Calculated properties

Within HSE06 on r2SCAN+rVV10 geometries, rutile TiO₂ with 2 Ti replaced by Al and 1 oxygen vacancy in a supercell of 16 formula units (most stable configuration found, fully relaxed cell) (remark: not checked against measurements) is found to have an energy relative to 0.875 rutile TiO2 + 0.063 corundum Al2O3 of 81.3 meV per formula unit.